Calculated properties

r2SCAN+rVV10 run on substrate-free film of 7 cation planes cut parallel to (100) from a halite-type MgO crystal (Fm-3m), 3×3 cell, bare, 1 Ba_Mg per 79 Å² cell, dopants in the outermost cation layer (remark: not checked against measurements) finished: mean change on doping in the bond vectors of cation layer 7, counted from the face near the dopants = 0.00 Å